DFT results

Within r2SCAN+D3(BJ), C10H6Br2CuI4N2 [P-1] is found to have a formation energy from the elements of -0.06 eV per atom.
Within DFT-PBEsol, Cr3Ge [Fm-3m] (+0.5% biaxial strain in the (111) plane) is found to have an orbital moment m_orb of the most strongly magnetic element of 0.001 μ_B, a strain energy E_s of 0.497 meV atom⁻¹ and a mean in-plane normal stress in the tension-positive convention of 1.613 GPa.